Ag4BrCl3 (No. 221) by SevenNet-0 (machine-learned potential) => volume 23 Å³/atom